Computed values

- Ti7O13 [P-1, triclinic]: r2SCAN+U (remark: the magnetic order is undecided) largest atom-resolved magnetic moment 0.58 μB, μ0M 0.05 T, ferromagnetic stabilization energy relative to the lowest competing magnetic order -3 meV per magnetic atom
- NiTiSi2O7 [P1]: r2SCAN+U (remark: the magnetic order is undecided) largest atom-resolved magnetic moment 1.72 μB, μ0M 0.00 T, ferromagnetic stabilization energy relative to the lowest competing magnetic order 0.0 meV per magnetic atom
- Rh2MnO4 [P2/m, monoclinic]: r2SCAN+U largest atom-resolved magnetic moment 4.17 μB, μ0M 0.00 T, ferromagnetic stabilization energy relative to the lowest competing magnetic order -17 meV per magnetic atom
- FeCa6N5 [R3c, rhombohedral]: DFT-r2SCAN largest atom-resolved magnetic moment 1.88 μB, μ0M 0.17 T, magnitude of the spin polarization at the Fermi level 100 %, ferromagnetic stabilization energy relative to the lowest competing magnetic order 18 meV per magnetic atom